According to Stillinger-Weber (force field), Cd2SSe (R3m) (-2% biaxial strain in the (0001) plane) has an energy relative to the unstrained cell of 8.499 meV/atom and a mean in-plane stress, positive in tension of -2.663 GPa.